Formula	Symmetry	System	Functional	Remark	Result
Sn3HgSbAs(0 0 1) surface	P2_1/m	thickness t = 8.9 Å	GGA-PBEsol	-	electron work function 4.23 eV
AlCr5	Cmmm	silicon replacing aluminum, substituted fraction x = 1/4	r²SCAN	doubtful	computed energy gap between occupied and unoccupied states 0.000 eV
SnBeSb2	-	(110)-cut slab, roughly 11 angstroms thick, using the ordered phase's crystallographic axes, outermost antimony atoms replaced by arsenic	HISS	-	computed direct band gap 0.917 eV
In5PAs2Sb2	I-4m2	-	GGA-PBEsol	-	bulk modulus 52 GPa